DFT results

Formula  Symmetry  Theory  Remark  Result
monoclinic Cr₅IrTa₆O₂₄  P2/m  r2SCAN+U  the magnetic order is undecided  maximum local moment m_max 2.45 Bohr magnetons; saturation magnetisation μ_0M_s 0.09 T; ferromagnetic stabilization energy relative to the lowest competing magnetic order -5 meV per magnetic atom
tetragonal Fe₃NiAl₄  P4/mmm  r²SCAN  -  maximum local moment m_max 2.50 Bohr magnetons; saturation magnetisation μ_0M_s 0.26 T; absolute spin polarisation at the Fermi level 6 %; ferromagnetic stabilization energy relative to the lowest competing magnetic order -65 meV per magnetic atom
triclinic KCr₂₂S₃₆  P-1  r²SCAN  the magnetic order is undecided  maximum local moment m_max 2.79 Bohr magnetons; saturation magnetisation μ_0M_s 0.55 T; absolute spin polarisation at the Fermi level 100 %; ferromagnetic stabilization energy relative to the lowest competing magnetic order -2 meV per magnetic atom
Li4CoFe3O8  Pmma  r2SCAN+U  -  maximum local moment m_max 4.00 Bohr magnetons; saturation magnetisation μ_0M_s 1.53 T; ferromagnetic stabilization energy relative to the lowest competing magnetic order 1 meV per magnetic atom